Computed values

| formula | case | method | remark | smallest first-neighbour distance of vanadium [angstrom] | maximum first-shell bond length around vanadium [angstrom] |
|---|---|---|---|---|---|
| SbVC2 | isolated sheet, ε_biax = +2.4% in plane | PBE | doubtful | 1.976 | 1.977 |